{"formula": "C3 Ge1 Si1 Sn5", "sg": "Cm, #8", "xc": "PET-MAD-S 1.6 (machine-learned potential)", "heat of formation [eV per atom]": 0.68}
{"formula": "Hg1 Mg2 Se5 Zn2", "sg": "R3m, #160", "xc": "PET-OMat-S (machine-learned potential)", "heat of formation [eV per atom]": -0.80}
{"formula": "Al4 Ba2 Ga3 In1 Sr2", "sg": "I4mm, #107", "xc": "GGA-PBEsol", "heat of formation [eV per atom]": -0.40}
{"formula": "Al4 As3 In3 P4", "sg": "R3m, #160", "xc": "PET-OMat-S (machine-learned potential)", "heat of formation [eV per atom]": -0.39}
{"formula": "Ag1 Cs1 Te1", "sg": "P6_3/mmc, #194", "xc": "vdW-DF3-opt1", "remark": "doubtful: it includes the strain energy of another functional's geometry", "heat of formation [eV per atom]": -0.68}
{"formula": "C3 Ge3 Sn2", "sg": "Fmm2, #42", "xc": "MACE-MPA-0 (machine-learned potential)", "heat of formation [eV per atom]": 0.60}
{"formula": "YCo2BGe", "sg": "I4mm", "xc": "GGA-PBEsol", "heat of formation [eV per atom]": -0.61}
{"formula": "S5 Se1 V3", "sg": "P3m1, #156", "xc": "HSE06+D3(BJ)", "heat of formation [eV per atom]": -1.09}
{"formula": "Cd3 Sn1 Te4", "sg": "R-3m, #166", "xc": "BEEF-vdW", "remark": "doubtful: it includes the strain energy of another functional's geometry", "heat of formation [eV per atom]": -0.29}
{"formula": "Al2 Te5", "sg": "I4/m, #87", "xc": "r2SCAN meta-GGA", "heat of formation [eV per atom]": -0.40}
{"formula": "C1 La1 Si2 V2", "sg": "P4/mmm, #123", "xc": "r2SCAN+SOC", "heat of formation [eV per atom]": -0.67}
{"formula": "ScPd5P", "sg": "P4/mmm", "xc": "r2SCAN meta-GGA", "heat of formation [eV per atom]": -0.82}